Calculated properties

| Crystal | Space group | Functional | Result |
|---|---|---|---|
| CuReF6 | Cc | r2SCAN | valence band effective density of states Nv at room temperature 3.1e+20 cm⁻³; splitting between the top valence band and the next same-spin band 0.00 eV; energy separation between the spin-up and spin-down valence-band maxima 1.38 eV |
| GdCrVO6 | Cc | r2SCAN+U | valence band effective density of states Nv at room temperature 6.5e+20 cm⁻³; splitting between the top valence band and the next same-spin band 0.00 eV; energy separation between the spin-up and spin-down valence-band maxima 1.03 eV |
| AgPuBr5 | C2/c | r2SCAN+rVV10 | valence band effective density of states Nv at room temperature 5.3e+20 cm⁻³; splitting between the top valence band and the next same-spin band 0.00 eV; energy separation between the spin-up and spin-down valence-band maxima 0.09 eV |
| Nb4VO12 | P1 | r2SCAN+U | valence band effective density of states Nv at room temperature 8.5e+20 cm⁻³; splitting between the top valence band and the next same-spin band 1.03 eV; energy separation between the spin-up and spin-down valence-band maxima 1.10 eV |
| C8H11FeO5 | P21/m | r2SCAN+rVV10 | valence band effective density of states Nv at room temperature 4.2e+20 cm⁻³; splitting between the top valence band and the next same-spin band 0.27 eV |
| CeS2Cl2 | C2/m | r2SCAN+rVV10 | valence band effective density of states Nv at room temperature 9.9e+20 cm⁻³; ΔE(VB1–VB2) 0.43 eV |
| C6H12CuN2O8 | Fdd2 | r2SCAN+rVV10 | valence band effective density of states Nv at room temperature 1.9e+20 cm⁻³; splitting between the top valence band and the next same-spin band 0.05 eV; energy separation between the spin-up and spin-down valence-band maxima 0.22 eV |
| ZnCr2VO6 | P1 | r2SCAN+U | valence band effective density of states Nv at room temperature 4.7e+20 cm⁻³; splitting between the top valence band and the next same-spin band 0.51 eV; energy separation between the spin-up and spin-down valence-band maxima 1.60 eV |
| Rb3AmF8 | I4/mmm | r2SCAN | valence band effective density of states Nv at room temperature 7.1e+20 cm⁻³; splitting between the top valence band and the next same-spin band 0.52 eV; energy separation between the spin-up and spin-down valence-band maxima 0.66 eV |
| Rb3Sc3USe8 | R-3m | r2SCAN+rVV10 | valence band effective density of states Nv at room temperature 2.6e+19 cm⁻³; splitting between the top valence band and the next same-spin band 0.40 eV; energy separation between the spin-up and spin-down valence-band maxima 1.05 eV |
| YFeCrO5 | P21/c | r2SCAN+U | valence band effective density of states Nv at room temperature 2.9e+19 cm⁻³; splitting between the top valence band and the next same-spin band 0.12 eV; energy separation between the spin-up and spin-down valence-band maxima 0.32 eV |
| Li7CmO6 | P1 | r2SCAN | valence band effective density of states Nv at room temperature 9.6e+19 cm⁻³; splitting between the top valence band and the next same-spin band 0.70 eV; energy separation between the spin-up and spin-down valence-band maxima 1.07 eV |
| Ba4CoTa10O30 | Imm2 | r2SCAN+U | valence band effective density of states Nv at room temperature 5.7e+19 cm⁻³; splitting between the top valence band and the next same-spin band 0.12 eV; energy separation between the spin-up and spin-down valence-band maxima 0.18 eV |
| Mg2CrN3 | Cmc2_1 | r2SCAN | valence band effective density of states Nv at room temperature 2.3e+20 cm⁻³; splitting between the top valence band and the next same-spin band 0.05 eV; energy separation between the spin-up and spin-down valence-band maxima 1.29 eV |
| KCu2H3Se2O10 | C2/m | r2SCAN | valence band effective density of states Nv at room temperature 2.1e+20 cm⁻³; splitting between the top valence band and the next same-spin band 0.30 eV; energy separation between the spin-up and spin-down valence-band maxima 0.49 eV |
| C9H14EuN3O10S3 | P-1 | r2SCAN+rVV10 | valence band effective density of states Nv at room temperature 5e+20 cm⁻³; splitting between the top valence band and the next same-spin band 0.03 eV; energy separation between the spin-up and spin-down valence-band maxima 0.01 eV |
| Gd3CmZr4O14 | R-3m | r2SCAN | valence band effective density of states Nv at room temperature 8.1e+20 cm⁻³; splitting between the top valence band and the next same-spin band 0.38 eV; energy separation between the spin-up and spin-down valence-band maxima 0.71 eV |
| Na3Tl3VBr8 | R-3m | r2SCAN+U+rVV10 | valence band effective density of states Nv at room temperature 4.7e+20 cm⁻³; splitting between the top valence band and the next same-spin band 0.00 eV; energy separation between the spin-up and spin-down valence-band maxima 0.73 eV |
| Cr2P5O15 | P2/c | r2SCAN+U | valence band effective density of states Nv at room temperature 6.1e+20 cm⁻³; splitting between the top valence band and the next same-spin band 0.00 eV |
| MgNiMoO(PO4)2 | Pnma | r2SCAN+U | valence band effective density of states Nv at room temperature 1.2e+20 cm⁻³; splitting between the top valence band and the next same-spin band 0.00 eV; energy separation between the spin-up and spin-down valence-band maxima 1.38 eV |
| AcNiReO6 | P312 | r2SCAN+U | valence band effective density of states Nv at room temperature 2e+20 cm⁻³; splitting between the top valence band and the next same-spin band 0.00 eV; energy separation between the spin-up and spin-down valence-band maxima 0.44 eV |
| KPb2TiBr8 | P-1 | r2SCAN+U+rVV10 | valence band effective density of states Nv at room temperature 3.5e+20 cm⁻³; splitting between the top valence band and the next same-spin band 0.52 eV; energy separation between the spin-up and spin-down valence-band maxima 0.58 eV |
| ZnIn2CrF6 | I4/mmm | r2SCAN+U | valence band effective density of states Nv at room temperature 9e+19 cm⁻³; splitting between the top valence band and the next same-spin band 1.02 eV; energy separation between the spin-up and spin-down valence-band maxima 1.44 eV |
| U2Ta6O19 | Cmcm | r2SCAN+U | valence band effective density of states Nv at room temperature 7.9e+20 cm⁻³; splitting between the top valence band and the next same-spin band 0.00 eV; energy separation between the spin-up and spin-down valence-band maxima 2.19 eV |